Computed values

At the r²SCAN level, pentamolybdenum trisilicide (Mo₅Si₃) in #140 (W₅Si₃-type phase, stretched in the [001] direction under uniaxial stress conditions) (remark: past the first instability in r2SCAN) shows a d(Mo–Mo) (most elongated Mo–Mo bond, tensile strain ε = 25%) of 3.059 Å, a d(Mo–Mo) (most elongated Mo–Mo bond, tensile strain ε = 27.5%) of 3.120 Å, a d(Mo–Mo) (most elongated Mo–Mo bond, tensile strain ε = 30%) of 3.181 Å, a d(Mo–Mo) (most elongated Mo–Mo bond, tensile strain ε = 32.5%) of 3.242 Å, a d(Mo–Mo) (most elongated Mo–Mo bond, tensile strain ε = 35%) of 3.304 Å and a d(Mo–Mo) (most elongated Mo–Mo bond, tensile strain ε = 37.5%) of 3.365 Å.